Computed values

Formula	System	Functional	Remark	Result
transition state in the aqueous oxidation of the Ge-H bond of GeH2(SiH3)-H (a cluster model of SiGe) by ClO⁻	3 further explicit waters, etchant at 1 mol/L, one-step oxidation; at this point: Ge-O forms, H-O forms, Ge-H breaks and O-Cl breaks	B3LYP-D4/C-PCM	-	internuclear distance of the scissile Ge–H bond to the leaving group 1.658 Å; imaginary frequency magnitude 628 cm⁻¹; internuclear distance of the nascent Ge–O bond 2.921 Å; angle between the forming bond and the leaving-group bond 6 degrees
TiO2 with an amorphous structure	one triplet O2 molecule, at one cell's lowest site, centred 2.29 Å from the nearest atom of the undisturbed glass, closest contact O to O 2.48 Å	PBE0-D3(BJ) on r2SCAN+rVV10 geometries	not checked against measurements; a learned potential made the glass; bonds of the glass change; the search can miss sites where the gas takes an electron or reacts	solution energy E_sol (gas-phase reference, negative = bound) 1.25 eV
indium zinc oxide (amorphous, 1 In per 2 Zn)	O atom (bonded to 4 Zn; 3.62 Å from the defect) at interstitial H (charge -1; as H on metal; nearest metals Zn at 1.7 Å, Zn at 2.0 Å, In at 2.0 Å, In at 2.8 Å and Zn at 3.3 Å)	LAK on r2SCAN geometries	such values missed their lab check; a learned potential made the glass; it may ionize in a larger cell; usually not the lowest form at this charge	¹⁷O quadrupole coupling constant (C_Q) 1.91 MHz
indium zinc oxide (amorphous, 1 In per 5 Zn)	Zn atom (bonded to 4 O at 1.90 to 2.11 Å), defect-free, quenched sample 5	LAK on r2SCAN geometries	such values missed their lab check; a learned potential made the glass	⁶⁷Zn C_Q 20.9 MHz